Simulation summary

DFT-HSE06 gives the (C(Si) + Hf(Si)) complex in beta-Si3N4 (P6_3/m, No. 176) (remark: some electrons of C_Si–Hf_Si(-4) may be the host's own; C_Si–Hf_Si(-4) may not be converged) a transition level (−3/−4) above E_v of 5.37 eV and a transition level (−3/−4) below E_c of 0.40 eV. DFT-HSE06 predicts that Nb on Sn's site in BiSnSbO6 (P312) has a donor level (+1/0) above E_v of 2.77 eV, a donor level (+1/0) below E_c of 0.68 eV, an acceptor level (0/−1) above E_v of 3.04 eV and an acceptor level (0/−1) below E_c of 0.41 eV. DFT-HSE06 predicts that Fe on As's site in InAsS3 (Pnma) has a transition level (+3/+1) above E_v of 0.01 eV, a transition level (+3/+1) below E_c of 1.65 eV, a donor level (+1/0) above E_v of 0.26 eV, a donor level (+1/0) below E_c of 1.40 eV, an acceptor level (0/−1) above E_v of 0.86 eV and an acceptor level (0/−1) below E_c of 0.80 eV. DFT-r2SCAN predicts that the (H(i) + H(i)) complex in InP has a transition level (+2/0) above E_v of -0.09 eV. r2SCAN with HSE06 band edges gives interstitial Be in wurtzite BeTe (P63mc) a double donor level (+2/+1) above E_v of 1.22 eV, a double donor level (+2/+1) below E_c of 1.69 eV, a donor level (+1/0) above E_v of 1.74 eV, a donor level (+1/0) below E_c of 1.18 eV, an acceptor level (0/−1) above E_v of 2.08 eV and an acceptor level (0/−1) below E_c of 0.84 eV. DD-RSH-CAM predicts that the H(i) defect in SrS2C2N2 (C2/c, No. 15) has a donor level (+1/0) above E_v of 3.09 eV, a donor level (+1/0) below E_c of 3.43 eV, an acceptor level (0/−1) above E_v of 3.38 eV and an acceptor level (0/−1) below E_c of 3.14 eV. DFT-HSE06 gives Gd on Zr's site in ZrO2 (P42/nmc) (remark: 4f levels left out) a transition level (+1/−1) above E_v of 1.22 eV and a transition level (+1/−1) below E_c of 4.50 eV. r2SCAN with HSE06 band edges predicts that the Sn(In) defect in Ti2In2O7 (C2/m, No. 12) (remark: further charges may be stable) has a transition level (+1/−1) above E_v of 4.03 eV and a transition level (+1/−1) below E_c of 0.84 eV.